crystal, symmetry, system, theory, remark, result, expt.
BeCdGe2P4, No. 82, -, hybrid DFT (HSE06), -, calculated largest eigenvalue gap in the neighborhood of the Fermi level 1.720 eV; calculated energy of the lowest unoccupied state relative to the highest occupied state 1.720 eV, -
SrSiO3, Pm-3m, -, r2SCAN+D3(BJ), -, calculated largest eigenvalue gap in the neighborhood of the Fermi level 3.922 eV; calculated energy of the lowest unoccupied state relative to the highest occupied state 3.922 eV, -
cubic CdS, No. 216, "substitutional Sr impurity at the Cd site, on 1 of 16 sublattice sites", DSH, -, calculated largest eigenvalue gap in the neighborhood of the Fermi level 2.804 eV; calculated energy of the lowest unoccupied state relative to the highest occupied state 2.804 eV, "undoped CdS (sphalerite, F-43m): band gap = 2.42 eV (298 K)"
La2ZrO5, No. 63, "neutral vacant La site, calculated in a cell of 32 atoms", HSEsol, doubtful, calculated largest eigenvalue gap in the neighborhood of the Fermi level 2.494 eV, -